First-principles data

HSE06 predicts that the tetragonal ordered Sr0.8Ca0.2S (100) surface (I4/mmm, no. 139) (4.2 Å thin film) has an E_vac − E_CBM of 1.73 eV.